Computed values

r²SCAN gives CaMgZn2Al (#119) a cell volume per atom of 20.6 Å³/atom.

GGA-PBEsol predicts that SrCoTeO5 (#15) has a cell volume per atom of 13.5 Å³/atom.

HISS gives Nb2Ni (#129) a cell volume per atom of 15.3 Å³/atom.

HSE gives RbNaCuAs (#11) a cell volume per atom of 28.6 Å³/atom.